Simulation summary

Ni4Ru3Al (Pmmm), +1.5% biaxial strain in the (001) plane
functional: PET-OMAD-S (machine-learned potential)
strain energy per atom: 5.248 meV/atom
direction-averaged in-plane stress σ_ip (positive for tension): 4.563 GPa